Calculated properties

| Crystal | Space group | Case | Theory | Remark | Result | expt. |
|---|---|---|---|---|---|---|
| monoclinic Ag$_3$ScAs$_2$O$_8$ | C2/m, No. 12 | under biaxial strain of +2.4% in the (100) plane | DFT-HSE06 | - | longest distance from Sc to its first shell of neighbours 2.158 Å; strain normal to the (100) plane -2.060 % | - |
| trigonal Cd$_5$MgSe$_2$Te$_4$ | P3m1, No. 156 | - | PET-OMat-S (machine-learned potential) | without LO-TO splitting | highest zone-center phonon 259 cm-1 | - |
| orthorhombic InZn$_5$Sc$_6$ | Cmmm, No. 65 | - | DFT (LDA) | - | formation energy -0.4 eV/atom | - |
| orthorhombic Ir$_6$NbTi$_5$ | Immm, No. 71 | - | DFT-r2SCAN | - | density of states within about 0.4 eV of the Fermi level 0.576 states/eV per atom | - |
| orthorhombic Fe$_2$La$_3$Ge$_2$ | Immm, No. 71 | - | DFT-PBEsol | without LO-TO splitting | highest zone-center phonon 345 cm-1 | - |
| cubic FeSrBa$_2$O$_6$ | Fm$\bar{3}$m, No. 225 | - | DFT-r2SCAN | - | bulk modulus 113 GPa | - |
| SrCa2Te3 | C2/c | - | DFT-r2SCAN | - | formation energy -2.0 eV/atom | - |
| triclinic Al$_4$Ag$_5$ | P$\bar{1}$, No. 2 | [001] axis strained uniaxially by -1.5% | EAM (force field) | - | energy relative to the unstrained cell 1.183 meV/atom; uniaxial stress, positive in tension -1.528 GPa | - |
| cubic InPd$_3$ | Fm$\bar{3}$m, No. 225 | - | MS2 | - | density of states within about 0.2 eV of the Fermi level 0.410 states/eV per atom; mean Fermi velocity 6.700 10⁵ m/s | - |
| tetragonal LuOBiS$_2$ | P4/nmm, No. 129 | in the unit cell of CeOBiS$_2$ | rev-vdW-DF2 | - | theoretical band gap 0.7 eV | - |
| CsPbBr3 | P4/mbm | -3% uniaxial strain along [100] | DFT-HSE06 | - | lattice constant c 6.054 Å; density 4.709 g/cm³; mean distance to the nearest neighbour 3.148 Å; shortest distance from Pb to its first shell of neighbours 2.995 Å; longest distance from Pb to its first shell of neighbours 3.027 Å; mean transverse strain 1.045 % | unstrained CsPbBr3 (orthorhombic, Pnma): density = 4.86 g/cm³ |
| hexagonal cadmium telluride | - | [11$\bar{2}$0]–[1$\bar{1}$00] shear strain: +3.6% | DFT-PBEsol | - | hole mass (harmonic mean over directions) 0.169 m_e; energy relative to the unstrained cell 1.869 meV/atom; shear stress 0.488 GPa | unstrained CdTe (zincblende, F-43m): hole mass = 0.75 m_e |
| rhombohedral Y$_5$N | R$\bar{3}$m, No. 166 | [1$\bar{1}$00] axis strained uniaxially by -0.75% | PET-OMAD-S (machine-learned potential) | - | volume 25 Å³/atom | - |
| rhombohedral FeMnLu$_3$Sb$_3$O$_{14}$ | R$\bar{3}$m, No. 166 | in the unit cell of La$_3$MnFeSb$_3$O$_{14}$ | DFT-r2SCAN | - | magnetic moment 0.4 μB/atom | - |
| tetragonal Mo$_8$V | I4/mmm, No. 139 | under biaxial strain of +0.8% in the (001) plane | DFT-PBEsol | - | density of states within about 0.2 eV of the Fermi level 0.565 states/eV per atom; energy relative to the unstrained cell 2.911 meV/atom; mean in-plane stress, positive in tension 4.046 GPa | - |
| tetragonal SnAlAg$_6$Mg$_8$ | I4/mmm, No. 139 | - | DFT (LDA) | doubtful: it includes the strain energy of another functional's geometry | formation energy -0.2 eV/atom | - |